Calculated properties

DFT-r2SCAN predicts that ZrTiN (C2/m) has a nearest-neighbour bond length d(Ti–N) of 2.07 Å and a nearest-neighbour bond length d(Zr–N) of 2.26 Å.
DFT-r2SCAN gives Mg2Pd5Pt4 (P-1) an E_form of -0.4 eV/atom.
r2SCAN+rVV10 gives Fr2Li2P2S6 (C2/m) an average electron effective mass of 0.80 mₑ.
DFT-r2SCAN gives AlAm3O6 (Cmc21) a V/N of 14 Å^3/atom.
DFT-r2SCAN gives Rb2SrAs2O6 (C2/m) an energy offset between the first and second valence bands of 0.68 eV.
DFT-r2SCAN gives Li15Au4 (I-43d) a 5d-projected electron count per Au site in the occupied bands of 9.9 and a gold 5d band centre (filled states only, Fermi level at zero) of -4.64 eV.
r2SCAN+U predicts that RaSrCu3AmO7 (Pmm2) has a V/N of 13 Å^3/atom.
DFT-r2SCAN gives MgAg4Al3 (C2/m) an energy width ΔE of the hyperbolic window of 0.00 eV and an average imaginary part of the interband relative permittivity (800–2500 nm) of 43.
DFT-r2SCAN predicts that SrHf(AsO4)2 (C2/m) has a nearest-neighbour bond length d(As–O) of 1.65 Å, a nearest-neighbour bond length d(Hf–O) of 2.03 Å and a nearest-neighbour bond length d(Sr–O) of 2.56 Å.
r2SCAN+U predicts that NaCeTi2O6 (Pmn21) has a mean Bader basin volume V_Bader of Na of 8.0 Å^3, a mean Bader basin volume V_Bader of Ce of 16.5 Å^3, a mean Bader basin volume V_Bader of Ti of 6.7 Å^3 and a mean Bader basin volume V_Bader of O of 12.7 Å^3.
DFT-r2SCAN predicts that V2FeRh (Pmma) has a V/N of 13 Å^3/atom.
DFT-r2SCAN gives La2Ni8Sb (Amm2) a 5d-projected electron count per La site in the occupied bands of 2.4, a lanthanum 5d band centre (filled states only, Fermi level at zero) of -2.69 eV, a 4f-projected electron count per La site in the occupied bands of 0.2, a lanthanum 4f band centre (filled states only, Fermi level at zero) of -1.72 eV, a 3d-projected electron count per Ni site in the occupied bands of 8.9 and a nickel 3d band centre (filled states only, Fermi level at zero) of -1.77 eV.